[DFT-LDA] δ-WN (P-6m2), +2% biaxial strain in the (0001) plane (remark: doubtful: the k-mesh, or the interpolation on it, may be too coarse): density of states within about 0.2 eV of the Fermi level = 0.496 states/eV per atom
[r2SCAN meta-GGA] orthorhombic ordered Hf0.25Zr0.75O2 (Amm2, orthorhombic): energy of formation = -3.80 eV/atom
[PBE+D3] monoclinic CuGaCl4 (P2/m, monoclinic): energy of formation = -0.89 eV/atom
[vdW-DF-cx] Y2Bi2AsCl (P3m1): density of states within about 0.4 eV of the Fermi level = 0.665 states/eV per atom